DFT results

- Hf3ZrBi2As2 (P3m1): DFT-r2SCAN formation energy per atom -0.79 eV per atom
- Nb5Ir4Rh (P4/mmm): SG4 (remark: doubtful: it includes the strain energy of another functional's geometry) formation energy per atom -0.52 eV per atom